Computed values

| crystal | symmetry | case | method | remark | result |
|---|---|---|---|---|---|
| freestanding (001)-oriented monoclinic HfO2 (P21/c) thin film with a thickness of 8 cation layers | - | with 2 H2O taken up on each face per 26 Å² cell | LDA on r2SCAN+rVV10 geometries | not checked against measurements; sensitive to the arrangement of H | unsigned vacuum potential jump ΔV_vac between opposite faces 0.00 eV |
| gas-phase reaction GeH2(NMe3) → GeH2 + NMe3 | - | - | ωB97M(2)//PBE0-D3(BJ) | not checked against measurements | BDE_298 122.6 kJ mol⁻¹ |
| a-Al2O3 with an OH site density of 7.2 sites/nm² | - | reaction O-H* + WCl5 → O-WCl4* + HCl, 1.11 nm² cell, gas at 10 Pa | transition-state theory on r2SCAN+rVV10 | this method missed its lab check on sticking probabilities; a lower path may exist; includes a surface proton's move; one patch of a glass that a learned potential made; the adsorbed molecule has a nearly broken bond; the slab has a lower form; with estimated vibrations | log10 of the net turnover frequency in s⁻¹ at 150 °C, neglecting competing reactions 3.2; log10 of the net turnover frequency in s⁻¹ at 250 °C, neglecting competing reactions 4.1; log10 of the net turnover frequency in s⁻¹ at 350 °C, neglecting competing reactions 4.0; log10 of the net turnover frequency in s⁻¹ at 450 °C, neglecting competing reactions 4.0 |
| oxygen interstitial (O_i) in a-In-Ga-Zn-O with In:Ga:Zn = 2:3:1 | - | Fermi level at the conduction band minimum, against ½O2 | DD-PBE0 | a learned potential made the glass; not checked against measurements, and a related check on crystals missed | σ(E_f) over sites, q = 0 0.23 eV; σ(E_f) over sites, q = -2 0.36 eV |
| hydrogenated amorphous carbon (a-C:H, 36 at.% H, C96H54 cell) | - | one NH3 molecule, at one cell's lowest site, centred 2.67 Å from the nearest atom of the undisturbed glass, closest contact H to H 2.36 Å | PBE0-D3(BJ) on r2SCAN+rVV10 geometries | not checked against measurements; the glass is a bond-switching model; for the intact gas, which may also react with the glass | solution energy E_sol (gas-phase reference, negative = bound) -0.41 eV |
| low-density amorphous InGaZnO4 (5.53 g/cm³) | - | O atom (neighbours Ga at 1.84 Å (which has 4 O), Zn at 2.05 Å (4 O), Zn at 2.14 Å (4 O), Zn at 2.21 Å (5 O)), defect-free, quenched sample 5 | r2SCAN | not checked against measurements; a learned potential made the glass | ΔEB(O 1s, initial state) with respect to the pristine-film O average 0.14 eV |
| amorphous Si3N4 with 4.3 NH2 and 4.3 NH per 100 Å² of surface | - | reaction N-H* + MoO2Cl2 → N-MoO2Cl* + HCl at a full inhibitor layer of pivalic acid (bound by tBuCOOH + NH2* → C5H9O2* + NH3; 3.4 per nm²), 1.16 nm² cell | HSE06-D3(BJ)//r2SCAN+rVV10 | not checked against measurements; from a constrained structure, not a true saddle; its edge-sharing tetrahedra may be unusually reactive; one patch of a glass that a learned potential made; the slab has a lower form | apparent barrier (transition state vs. separated reactants) 2.98 eV; barrier height measured from the adsorbed state 3.38 eV |
| reaction Al(CH3CH(CH2)CH3)2(Me-amd)* → Al(CH3CH(CH2)CH3)(Me-amd)* + CH3CH(CH2)CH3* on Al-terminated θ-CuAl2(001) | - | Me-amd: N,N'-dimethylacetamidinate | harmonic transition-state theory on optB88-vdW//rev-vdW-DF2 | the same calculation in rev-vdW-DF2 missed its lab check on barriers | log10 of the forward rate coefficient in s⁻¹ at 200 °C 3.6; log10 of the forward rate coefficient in s⁻¹ at 300 °C 5.1; log10 of the forward rate coefficient in s⁻¹ at 400 °C 6.1; log₁₀(k_−1/s⁻¹), reverse step, per site with θ = 1 for each reacting adsorbate, T = 300 °C 3.2; log10 of the fraction of gas-phase collisions with the surface that lead to reaction at 300 °C 0.0 |
| α-cristobalite SiO2(101) surface with 4.9 Si-CH3 groups per nm² | - | N atom (in C2H6N; bonded to 2 C, and to Si of the surface) of reacted Sn(NMe2)4 (split into C7H21N3Sn (with CH3 from the slab, with no bond to the surface) and C2H6N (on Si)), coverage 0.61 per nm² | r2SCAN ΔSCF on r2SCAN+rVV10 geometries | its lab check passed, but had no case like this; other products may be lower | N 1s core-electron binding energy (CEBE) from the adsorbate-free substrate's vacuum level on a scale anchored to one measured line 403.13 eV |
| cubic Cu (copper) | Fm-3m, cubic | Cu-site Ti impurity at the 60° dislocation (b = 1/2⟨110⟩), Burgers vector 1/2⟨110⟩, line along ⟨110⟩, glide plane (111), one defect per 7.6 Å of line | r2SCAN on PBEsol geometries | this method missed its lab check | dislocation binding energy Eb (Eb > 0 means attraction) 0.21 eV |
| K + Ru system (two neutral atoms in free space) | - | lowest electronic state found, classical scattering by the repulsive part of the potential, by centre-of-mass energy | scalar-relativistic PBE0 | not checked against measurements | cross section for momentum transfer at an energy of 100 eV 3.86 Å²; cross section for momentum transfer at an energy of 300 eV 2.40 Å²; cross section for momentum transfer at an energy of 1000 eV 1.30 Å²; cross section for momentum transfer at an energy of 3000 eV 0.638 Å² |
| Cl2 on unpassivated, bare Mo(110) | - | coverage 0.89 per nm², reacted: split into 2 × Cl (on Mo), 1 Cl-Cl bond opened | rev-vdW-DF2 | the same calculation in r2SCAN+rVV10 missed its lab check | reactive adsorption energy relative to the gas-phase molecule (negative = exothermic) -6.07 eV |
| N2_ad → 2 N_ad step on the Si-terminated IrSi(011) slab (bulk cell with b < a < c) | - | - | rev-vdW-DF2 | not checked against measurements | ΔEr (each adsorbed species calculated separately) 1.53 eV |
| slab model of the orthorhombic Pca21 Hf0.5Zr0.5O2 (101) surface (free-standing, 8 cation layers) | - | polar axis c, Hf and Zr in alternate planes, 1×2 cell, with 3 × (F⁻ added on the positive face and O replaced by F on the negative face) per 74 Å² cell | r2SCAN on r2SCAN+rVV10 geometries | not checked against measurements | energy of the parent bulk crystal relative to the bulk monoclinic (P21/c) phase 54.6 meV per cation; electron potential energy in vacuum outside the positive polar surface minus that outside the negative one 0.32 eV |
| gaseous SiH3Br | - | name: bromosilane | CCSD(T)//ωB97X-D3(BJ) | not checked against measurements; the ion is at best metastable | adiabatic electron affinity -0.06 eV; VDE (anion) 1.92 eV |
| polar orthorhombic (Pca21) ZrO2 with La on 12.5% of the cation sites, Ti on 6.25% of the cation sites and compensating vacancies on 3.12% of the O sites | - | stress-free, one quasi-random Zr26La4Ti2O62 cell | HSE06 | not checked against measurements; the polar phase is strongly distorted | unit-cell dimension a 5.260 angstrom; cell parameter b 5.146 angstrom; lattice constant c 5.157 angstrom |